crystal & case & functional & remark & result \\
\hline
adsorbate-free MgO(100) & top Mg atom (originally bonded to 5 O) carrying 1 CH3COO (the surface has 1 H on its O atoms), 1.41 nm² cell & r2SCAN+rVV10 & - & q$_{Bader}$(Mg) 1.75 e; sum of the Bader charges of the ligands -0.89 e; outward relaxation of the Mg atom 0.18 angstrom; shortest bond distance from the Mg atom to the surface 2.03 angstrom; number of bonds anchoring the magnesium atom to the surface that remain 5 \\
AsH$_3$ adsorbate on TiN(111) with a mixed O/O-H termination (2:1) that completely fills the next-layer N sites & coverage 1.08 per nm², intact & r2SCAN+rVV10 & an idealized termination & deformation energy of the surface 0.01 eV; deformation energy of the adsorbate 0.01 eV; interaction term of the adsorption energy, with adsorbate and surface in their deformed geometries -0.36 eV; nonlocal vdW term of the adsorption energy -0.17 eV; adsorption-induced change in zero-point energy 0.04 eV; top harmonic vibrational wavenumber of the adsorbate 2230 cm-1 \\